Computed values

Co1 Pd4 Sc5 in P4/mmm by r2SCAN → permittivity at 633 nm (ε1) -3.2, permittivity at 633 nm (ε2) 7.8
Al1 Cu4 La2 Si3 in P-4m2 by r2SCAN → permittivity at 633 nm (ε1) 3.0, permittivity at 633 nm (ε2) 16
Ga1 Mn1 Pt2 in P4/mmm by r2SCAN → permittivity at 633 nm (ε1) 2.3, permittivity at 633 nm (ε2) 16
Hf1 La3 P5 in P6<sub>3</sub>/mcm by r2SCAN → permittivity at 633 nm (ε1) 13, permittivity at 633 nm (ε2) 12
ScMgCo4B4 in P4/mmm by r2SCAN → permittivity at 633 nm (ε1) 1.2, permittivity at 633 nm (ε2) 21
TiP in P63/mmc by r2SCAN → permittivity at 633 nm (ε1) 5.7, permittivity at 633 nm (ε2) 14
MgNiIrZn in F-43m by r2SCAN → permittivity at 633 nm (ε1) -8.2, permittivity at 633 nm (ε2) 18
Bi4 Te3 in R-3m by r2SCAN+rVV10 → permittivity at 633 nm (ε1) 15, permittivity at 633 nm (ε2) 50
Ca1 Cu1 La1 in Cmcm by r2SCAN → permittivity at 633 nm (ε1) -7.5, permittivity at 633 nm (ε2) 9.1
Al4 Ba2 Ir1 Pd1 in Amm2 by r2SCAN → permittivity at 633 nm (ε1) -3.2, permittivity at 633 nm (ε2) 9.1
PdCu2Zn in I-4m2 by r2SCAN → permittivity at 633 nm (ε1) -11, permittivity at 633 nm (ε2) 13
Sc2ZrTe4 in C2/m by r2SCAN+rVV10 → permittivity at 633 nm (ε1) 7.2, permittivity at 633 nm (ε2) 7.6
HfNbSi in P4/nmm by r2SCAN → permittivity at 633 nm (ε1) 1.4, permittivity at 633 nm (ε2) 21
Ge3 N2 Sr7 in Cmmm by r2SCAN → permittivity at 633 nm (ε1) 6.8, permittivity at 633 nm (ε2) 10
Ag2 Ga1 Zn8 in C2/m by r2SCAN → permittivity at 633 nm (ε1) -32, permittivity at 633 nm (ε2) 18
ScPtZn2 in Pmmn by r2SCAN → permittivity at 633 nm (ε1) 2.9, permittivity at 633 nm (ε2) 26
Sr2Mg4Au3Zn in P-4m2 by r2SCAN → permittivity at 633 nm (ε1) -16, permittivity at 633 nm (ε2) 13
Zr2Ga2Al in C2/m by r2SCAN → permittivity at 633 nm (ε1) 3.1, permittivity at 633 nm (ε2) 21
RhPtAs in F-43m by r2SCAN → permittivity at 633 nm (ε1) -1.9, permittivity at 633 nm (ε2) 23
HfTi3N2 in C2/m by r2SCAN → permittivity at 633 nm (ε1) 2.7, permittivity at 633 nm (ε2) 19
Ca2 La1 Ni1 in Amm2 by r2SCAN → permittivity at 633 nm (ε1) -4.9, permittivity at 633 nm (ε2) 12
Sc4Ru2PdIn in R-3m by r2SCAN → permittivity at 633 nm (ε1) 1.8, permittivity at 633 nm (ε2) 12
Ga5 Mn2 in P4/mbm by r2SCAN → permittivity at 633 nm (ε1) -5.6, permittivity at 633 nm (ε2) 26
Ge1 Ru5 V4 in P4/mmm by r2SCAN → permittivity at 633 nm (ε1) 12, permittivity at 633 nm (ε2) 34
Sc4Pt5Zn in P4/mmm by r2SCAN → permittivity at 633 nm (ε1) -6.4, permittivity at 633 nm (ε2) 9.0
Ba1 Cu1 Rh1 Sr1 in R3m by r2SCAN+rVV10 → permittivity at 633 nm (ε1) 0.90, permittivity at 633 nm (ε2) 14
As1 Hf2 Ni9 in P4/mmm by r2SCAN → permittivity at 633 nm (ε1) -0.85, permittivity at 633 nm (ε2) 30
La2ZrNi9 in R-3m by r2SCAN → permittivity at 633 nm (ε1) -4.6, permittivity at 633 nm (ε2) 26
NdPtSn in Pnma by r2SCAN → permittivity at 633 nm (ε1) 0.18, permittivity at 633 nm (ε2) 12
Ag1 Nb1 Zn2 in P4/mmm by r2SCAN → permittivity at 633 nm (ε1) -2.0, permittivity at 633 nm (ε2) 17
Ag5 Au1 In2 in Pbam by r2SCAN → permittivity at 633 nm (ε1) -20, permittivity at 633 nm (ε2) 9.1
Mg3Pd2Pt in P-3m1 by r2SCAN → permittivity at 633 nm (ε1) -11, permittivity at 633 nm (ε2) 11